DFT-HSE06 predicts that Y4BiTe3 (100) (I4/mmm, no. 139) (6.1 Å thick layer) has a computed VBM–CBM gap of 0.00 eV.
DFT-HSE06 gives ordered Cs2As0.5P2.5 (Cm, no. 8) a computed VBM–CBM gap of 1.40 eV.
HISS+SOC predicts that the (010) surface of CdSbO2Cl (P21/m) (10.0 Å film) has a computed VBM–CBM gap of 4.09 eV.
HSE03 predicts that ordered Rb0.2Na0.8I (010) (C2/m, no. 12) (9.3 Å thick layer) has a computed VBM–CBM gap of 4.01 eV.
DFT-HSE06 predicts that a (100) film of Fe2CoPdNi2 (about 11 Å thick (on the ordered crystal's own axes), with Mn for the outermost Ni) has a computed VBM–CBM gap of 0.00 eV.
HSE12s predicts that Ga2Al3As2Sb3 (11-20) (R3m, no. 160) (6.3 Å thick layer) has a computed VBM–CBM gap of 0.62 eV.
DFT-HSE06 predicts that MnFeB2 (010) (Amm2, no. 38) (5.8 Å thick layer) has a computed VBM–CBM gap of 0.00 eV.
MS1 predicts that a (100) slab of LiO3 (lithium ozonide) (Imm2, no. 44) (5.4 Å thick layer) has a computed VBM–CBM gap of 1.00 eV.
HISS gives BaIrRhP2 (I-4m2, no. 119) a computed VBM–CBM gap of 0.00 eV.
HISS predicts that V3WCr (110) (C2/m, no. 12) (8.7 Å thick layer) has a computed VBM–CBM gap of 0.00 eV.
HSE12s gives Rb2LaOsO6 (Fm-3m, no. 225) a computed VBM–CBM gap of 0.00 eV.
DFT-r2SCAN gives Y5RuAg4 (101) (P4/mmm, no. 123) (10.3 Å thick layer) a computed VBM–CBM gap of 0.00 eV.